First-principles data

* HfZrSnSe6 (P3m1), neutral Sn vacancy, 36-atom cell, from the pure elements: PET-OMat-S+D3(BJ) (machine-learned potential) formation energy 4.59 eV
* ordered Si₀.₅Sn₀.₅ (#156), neutral Si self-interstitial, supercell size: 24 atoms, chemical potential limit: Si-rich: PET-OMat-S (machine-learned potential) formation energy 2.94 eV
* antiperovskite Na₃OCl, neutral Cl vacancy defect, 40 atoms per supercell, pure elements as reference: r²SCAN formation energy 4.94 eV
* In₅NAs₄ (#8), neutral As vacancy defect (site 4 of 4), 30 atoms per supercell, pure elements as reference: r²SCAN formation energy 2.38 eV
* LiInSnO₄ (#26), neutral Li vacancy defect, 28 atoms per supercell, pure elements as reference: GGA-PBE formation energy 4.68 eV
* ordered Hf₀.₇₅Zr₀.₂₅O₂ (#1), neutral Hf vacancy defect (site 1 of 3), 24 atoms per supercell, pure elements as reference: revPBE (remark: doubtful: it includes the strain energy of another functional's geometry) formation energy 15.31 eV
* TaVC2 (P4/mmm), neutral V vacancy, 32-atom cell, from the pure elements: r²SCAN formation energy 3.86 eV
* ordered Cd₀.₂Zn₀.₈S₀.₂Se₀.₈ (#8), neutral Se self-interstitial, 30 atoms per supercell, pure elements as reference: MACE-MPA-0 (machine-learned potential) formation energy 1.52 eV
* zinc-blende AlP, neutral Al vacancy defect, supercell size: 54 atoms, chemical potential limit: P-rich: GGA-PBEsol (remark: doubtful) formation energy 3.83 eV
* SnGe2Si5 (R3m), neutral Si interstitial, 32-atom cell, from the pure elements: GGA-PBE (remark: doubtful) formation energy 2.95 eV
* HfSn3O8 (Pmmm), neutral O vacancy (site 2 of 4), 24-atom cell, from the pure elements: SCAN (remark: doubtful: it includes the strain energy of another functional's geometry) formation energy 4.72 eV
* Ta₂TiC₃ (#71), neutral C vacancy defect (site 2 of 2), 30 atoms per supercell, pure elements as reference: GGA-PBEsol formation energy 0.56 eV
* ordered KTa₀.₅Nb₀.₅O₃ (#123), neutral O vacancy defect (next to 1 Nb and 1 Ta), 30 atoms per supercell, pure elements as reference: GGA-PBE (remark: doubtful: it includes the strain energy of another functional's geometry) formation energy 5.60 eV
* ordered Zn₂Ge₀.₅Si₀.₅O₄ (#82), neutral O vacancy defect (next to 1 Si), 28 atoms per supercell, pure elements as reference: LAK (remark: doubtful: it includes the strain energy of another functional's geometry) formation energy 5.45 eV
* Ti₂ZrS₆ (#164), neutral Zr on the Ti site, 36 atoms per supercell, pure elements as reference: r2SCAN+D3(BJ) formation energy -0.83 eV
* MgLa₆Al (#123), neutral Al vacancy defect, 32 atoms per supercell, pure elements as reference: PET-OMAD-S (machine-learned potential) formation energy 1.50 eV
* K₄ZnAs₂ (#166), neutral K self-interstitial, 28 atoms per supercell, pure elements as reference: SevenNet-l3i5 (machine-learned potential) formation energy -0.17 eV
* HfSiC₂ (#160), neutral H in an interstitial position, 28 atoms per supercell, pure elements as reference: GGA-PBEsol formation energy 0.58 eV
* K₂NaCl₃ (#164), neutral Na vacancy defect, biaxially strained by -1.2% in the (0001) plane ({111} in cubic notation), cell of 24 atoms, elemental reference states: GGA-PBE formation energy 4.89 eV
* ordered ZnGa₀.₅Al₁.₅O₄ (#166), neutral O vacancy defect (next to 2 Al, 1 Ga and 1 Zn), 28 atoms per supercell, pure elements as reference: GGA-PBEsol formation energy 5.51 eV
* TiTaC2 (R-3m), neutral C vacancy (next to 6 Ta), 32-atom cell, from the pure elements: optB86b-vdW (remark: doubtful: it includes the strain energy of another functional's geometry) formation energy 0.65 eV
* InAlS₃ (#161), neutral H in an interstitial position, 30 atoms per supercell, pure elements as reference: rSCAN (remark: doubtful: it includes the strain energy of another functional's geometry) formation energy 1.69 eV
* rhombohedral perovskite AlLaO₃, neutral O vacancy defect, 40 atoms per supercell, pure elements as reference: GGA-PBEsol formation energy 6.32 eV
* FeCoSi4 (R-3m), neutral Fe vacancy, 24-atom cell, from the pure elements: SevenNet-l3i5 (machine-learned potential) formation energy 1.37 eV
* MgMnF₄ (#65), neutral Mg on the Mn site, 24 atoms per supercell, pure elements as reference: GGA-PBE formation energy -3.54 eV
* NbWAl₆ (#65), neutral Al vacancy defect (site 3 of 3), 32 atoms per supercell, pure elements as reference: GGA-PBEsol formation energy 0.74 eV
* NiAs-type MnTe, neutral Te self-interstitial, supercell size: 36 atoms, chemical potential limit: Mn-rich: r²SCAN (remark: doubtful: it includes the strain energy of another functional's geometry) formation energy 5.21 eV
* ordered WS₀.₅Se₀.₅Te (#156), neutral H in an interstitial position, 24 atoms per supercell, pure elements as reference: r²SCAN (remark: doubtful: it includes the strain energy of another functional's geometry) formation energy 1.03 eV
* Sr2TiSnO6 (I4/m), neutral O vacancy (4-fold site), 30-atom cell, from the pure elements: GGA-PBE formation energy 3.63 eV
* RuPdSi4 (R-3m), neutral Si vacancy (4-fold site), 24-atom cell, from the pure elements: WC (remark: doubtful: it includes the strain energy of another functional's geometry) formation energy 1.22 eV
* V₂Si₃C₅ (#156), neutral C on the Si site (site 3 of 3), 40 atoms per supercell, pure elements as reference: optB86b-vdW (remark: doubtful: it includes the strain energy of another functional's geometry) formation energy 3.85 eV
* defect chalcopyrite CdGa₂Se₄ (#82), neutral Se vacancy defect, 35-atom supercell at +3% equibiaxial strain parallel to (001), pure elements as reservoirs: LDA (remark: doubtful: it includes the strain energy of another functional's geometry) formation energy 2.56 eV